Task: estimate the r2SCAN+rVV10 result for a Cl atom (in Cl2HSi; bonded to Si; one of 2 alike) of reacted SiHCl3 (split into Cl2HSi (on O) and Cl (on Al)) on F-terminated amorphous Al2O3 (7.2 F nm⁻²) (coverage 0.90 per nm²) (remark: one small patch, and a learned potential made the glass; the surface is metastable, as it has a lower form; other products may be lower).
Answer: bond length Cl-Si 2.00 Å and height above the adsorbate-free surface's top heavy atom 0.3 Å

Q: What does r2SCAN+rVV10 give for a Cl atom (bonded to Si; 3.8 Å above the adsorbate-free surface's top heavy atom) of intact adsorbed SiCl4 on bare monoclinic ZrO2(-111) (coverage 0.75 per nm²) (remark: at best metastable, as a reacted form is lower)?
A: The bond length Cl-Si is 2.12 Å.

Task: estimate the r2SCAN+rVV10 result for a Cl atom (in Cl3Si; bonded to Si; one of 2 alike) of reacted SiHCl3 (split into Cl3Si (on Pd) and H (on Pd)) on uncovered (111) face of palladium (coverage 0.95 per nm²) (remark: other products may be lower).
Answer: bond length Cl-Si 2.10 Å and height above the adsorbate-free surface's top heavy atom 3.0 Å